formula	system	functional	remark	transition-state energy relative to that on the clean surface, both referenced to the gas phase [eV]
reaction Mo((CH3)3CN)2Cl2* → Mo((CH3)3CN)2Cl* + Cl* on Mo(110) precovered with 3.4 C2H5 per nm²	1.75 nm² cell	optB88-vdW//rev-vdW-DF2	the same calculation in rev-vdW-DF2 missed its lab check on clean surfaces' barriers; the saddle has no imaginary mode on a rigid slab; the clean surface's value is doubtful	1.13
dissociation of adsorbed SiH₃Cl into adsorbed SiH₃ and Cl on I-covered, Si-terminated tetragonal MoSi₂(112) (5.6 I nm⁻²)	1.24 nm² cell	RPBE//rev-vdW-DF2	the barrier may be too high, as the path starts above the reactants' lowest state; the surface itself rearranges; the layer rearranges into a higher form than its reference, and a lower one may exist; the search may have missed a lower arrangement of the layer; it binds differently on the clean surface	2.03
the reaction SiH3N(CH3)2* → N(CH3)2* + SiH3* on Si-terminated NbSi2(10-12) precovered with 16.9 Nb per nm²	1.53 nm² cell	r2SCAN+rVV10//rev-vdW-DF2	the same calculation in rev-vdW-DF2 missed its lab check on clean surfaces' barriers; the surface itself rearranges; counts from the reactant's rearranged layer; the layer is metastable; only an estimate, as no saddle converged; the clean surface's value is doubtful	-1.90
the reaction CoH(PF3)4* → CoH(PF3)3* + PF3* on Co/Si-terminated CoSi(100) precovered with 10.2 H per nm²	1.56 nm² cell	optB88-vdW//rev-vdW-DF2	the same calculation in rev-vdW-DF2 missed its lab check on clean surfaces' barriers; only an estimate, as no saddle converged; the clean surface's value is doubtful	1.89